[DFT-PBE] monoclinic CoPt2NiSi4 (Pm): shortest Co–X distance (X in the first shell) = 2.283 angstrom, maximum distance from Co to its first-shell neighbors = 2.842 angstrom